Simulation summary

[r²SCAN+rVV10] orthorhombic BiSeI in Pnma, #62, neutral missing selenium atom: formation energy of a vacancy of the most electronegative species = 1.73 eV, total magnetic moment difference (cell with one vacancy minus perfect cell) = 0.00 μ_B